HSE06 hybrid DFT run on C (Fd-3m), B migration by the vacancy mechanism, path: the lowest for long-range travel, on C's site, paired with a vacancy of C, charge -2 (remark: the pair may not be bound; the same calculation in r2SCAN missed its lab check) finished: migration volume (positive if pressure raises the barrier) = -0.3 Å³, slope of the migration barrier with tensile biaxial strain in the (001) plane (minimum over orientations) = -6 meV/%, slope of the migration barrier with tensile biaxial strain in the (001) plane (maximum over orientations) = 57 meV/%, slope of the migration barrier with tensile strain under uniaxial stress along [110] (minimum over orientations) = -152 meV/%, slope of the migration barrier with tensile strain under uniaxial stress along [110] (maximum over orientations) = 146 meV/%
ωB97X-D3(BJ) run on gaseous TaF2(NH2), name: amidodifluorotantalum finished: Ta-F distance (center to ligand) = 1.855 Å, Ta-N distance = 1.940 Å, F-Ta-F angle = 126 degrees, F-Ta-N angle = 117 degrees
ωB97M-V/C-PCM//B3LYP-D4 run on aqueous reaction with reactants Si(OH)₂(NH₂)(OSiH₃) and H₂O and products Si(OH)₃(NH₂) and SiH₃(OH), un-ionized molecules at 1 M in pure water, without explicit solvation (remark: checked against only a few measurements) finished: Gibbs energy of reaction at 25 °C = 5.9 kJ/mol
harmonic transition-state theory on r2SCAN+rVV10//rev-vdW-DF2 run on the reaction MoO2I2* + Si(CH3)3* → MoO2I* + SiI(CH3)3* on Mo(110) (remark: the same calculation in rev-vdW-DF2 missed its lab check on barriers; a bond is so stretched that an adsorbate may be little more than its pieces) finished: log10 of the backward rate constant in s⁻¹ (300 °C, per site at unit coverages) = 4.8
r2SCAN meta-GGA run on substitutional F on the O site in amorphous Ga-Zn-O (Ga:Zn = 5:1), at an O position whose bonds measured 1.81 and 1.84 Å to Ga and 2.08 Å to Zn before the defect was introduced (remark: a learned potential made the glass; not checked against measurements; one site in one model) finished: reaction energy of filling the O vacancy (negative if favourable) (from ½F2, charge 0 when empty and +1 when filled, Fermi level at the conduction band minimum) = -3.68 eV, reaction energy of filling the O vacancy (negative if favourable) (from ½F2, charge +2 when empty and +1 when filled, Fermi level at the conduction band minimum) = -4.61 eV
B2GP-PLYP-D3(BJ)//ωB97X-D3(BJ) run on gaseous Rh(NH2), name: amidorhodium (remark: not checked against measurements; an electronic state is unsure; not a one-electron transition, so may not be a spectrum's first strong band) finished: anion vertical detachment energy = 0.81 eV
HSE06 on r2SCAN geometries (VASP) run on cubic Ge (Fd3̄m), Al_Ge at the (111) extrinsic stacking fault, defect charge of -1 (remark: not checked against measurements) finished: segregation energy (on the site nearest the fault plane, negative if bound) = 0.005 eV, segregation energy (on the lowest site near the fault, negative if bound) = 0.002 eV
r2SCAN+rVV10 run on wurtzite-structure Al₀.₇₅Sc₀.₂₅N with 6.25% cation-site occupancy by hafnium and 2.08% charge-compensating metal-site vacancies, (0001) film, biaxial strain ε = -2%, one quasi-random cation arrangement in an Al₃₂Sc₁₂Hf₃N₄₈ cell finished: effective coordination number of Al = 4.0, mean bond length of Al = 1.887 Å, effective coordination number of Sc = 4.0, mean bond length of Sc = 2.064 Å, effective coordination number of Hf = 4.4, mean bond length of Hf = 2.073 Å
RPBE//rev-vdW-DF2 run on an adlayer of atomic Ir on Ir(111), 1.03 nm² cell (remark: not checked against measurements) finished: mean formation energy per adsorbate (1.0 per nm², against Ir(s)) = 1.72 eV, mean formation energy per adsorbate (15.5 per nm², against Ir(s)) = -0.01 eV
HSE06//r2SCAN+rVV10 run on hydroxylated α-cristobalite SiO₂(101) (4.9 single silanols/nm²) after adsorption of 4.9 HF/nm², 1.63 nm² supercell finished: highest occupied level of the slab (relative to vacuum) = -8.99 eV, lowest unoccupied level of the slab (relative to vacuum) = -2.05 eV
HISS run on an O vacancy with added H near the interface of amorphous HfO2 on amorphous InGa3Zn2O8, 0.1 Å into the amorphous HfO2 from interface 2 (remark: one site in one model; the defect moves or rebonds away from this site; a lower structure may be missing; the passivant doesn't stay bonded at the defect; a nearby site is lower; a lower state of another sort isn't counted; not checked against measurements) finished: passivation reaction energy (negative if exothermic) exchanging atoms with H2 molecules (Fermi level at mid-gap of amorphous InGa3Zn2O8) = -1.18 eV
r2SCAN-D4//ωB97X-D3(BJ) run on gas-phase dissociative ionization e⁻ + HfF4(NMe3) → HfF3(NMe3) + F⁺ + 2 e⁻ (remark: not checked against measurements) finished: thermochemical threshold energy at 0 K = 24.53 eV
r2SCAN+rVV10//rev-vdW-DF2 run on SiCl2OH adsorbed on Si-terminated tetragonal MoSi2(112) (remark: the same calculation in rev-vdW-DF2 missed its lab check) finished: formation energy (against H2O(g), SiH4(g), HCl(g) and H2(g)) = -3.75 eV
ωB97M-V//ωB97X-D3(BJ) run on Pt(OAc)₂(g) dissociating to Pt(OAc)(g) and OAc(g) (remark: not checked against measurements) finished: bond dissociation energy at 0 K = 4.76 eV
r2SCAN+rVV10 run on cubic MgO (100) slab model (rock salt, Fm-3m, 8 cation layers, no substrate), 2×2 cell of area 35 Å², 1 O added to each side in a peroxo configuration (remark: not checked against measurements) finished: change from the bulk in the spacing between cation layers 1 and 2 (counted from the surface, mean of both faces) = 2.2 %, change from the bulk in the spacing between cation layers 2 and 3 (counted from the surface, mean of both faces) = -0.1 %, change from the bulk in the spacing between cation layers 3 and 4 (counted from the surface, mean of both faces) = 0.1 %, change from the bulk in the spacing between cation layers 4 and 5 (counted from the surface, mean of both faces) = 0.0 %
transition-state theory on rev-vdW-DF2//r2SCAN+rVV10 run on hydroxylated m-ZrO₂(1̄11) surface (4.5 bridging OH/nm²), reaction MoCl5 → MoCl4* + Cl* at a full inhibitor layer of bis(dimethylamino)dimethylsilane (bound by SiMe2(NMe2)2 + H* → SiC4H12N* + C2H7N; 2.3 per nm²), less one molecule per cell,, 1.33 nm² slab cell, gas phase at 10 Pa (remark: not checked against measurements; from a constrained structure, not a true saddle; in the adsorbed product the ligand only bridges to the surface; other bonds change too; the product can fall back, so it assumes a further step that takes 1 s; with estimated vibrations) finished: log10 of the net rate per site in s⁻¹, ignoring competing reactions (250 °C) = -1.1, log10 of the net rate per site in s⁻¹, ignoring competing reactions (400 °C) = -0.9, log10 of the net rate per site in s⁻¹, ignoring competing reactions (550 °C) = -0.7